ωB97X gives BeCdHgSe₃ (P3m1) a theoretical band-gap energy of 5.6 eV.

SevenNet-0 (machine-learned potential) predicts that BaCd₂Cs₂Se₄ (C2/m) (remark: without LO-TO splitting) has a top zone-centre optical mode of 172 cm^-1.

PBEsol0 predicts that La₄Mg₄N₄O₃S (Cm) ((001)-plane biaxial strain: +4.5%) has a theoretical smallest valence-to-conduction band gap at the same k-point of 2.507 eV.

HSE gives Mg2RhAl3 (R-3m) (at 10 GPa) an elastic modulus C33 of 302.3 GPa, an elastic modulus C44 of 88.96 GPa, a polycrystalline Poisson's ratio ν (Hill average) of 0.244, a polycrystalline longitudinal sound velocity of 7.762 km/s, a transverse acoustic velocity vT in polycrystalline form of 4.516 km/s and a Debye characteristic temperature from elastic data of 600.8 K.

r²SCAN predicts that Hg₃PbSSe₃ (P3m1) has a theoretical smallest valence-to-conduction band gap at the same k-point of 0.317 eV.

rVV10 predicts that F₃Kr (P2₁/c) (under an applied pressure of 1.5 GPa) has a lowest ω_opt(Γ) (< 0 if imaginary) of 39.67 cm^-1.

r2SCANh gives SrGe5Te6 (C2/m) a theoretical smallest valence-to-conduction band gap at the same k-point of 1.230 eV.

GGA-PBEsol predicts that CoNi₃Ru₄ (Imm2) has an atomic volume of 12 A^3/atom.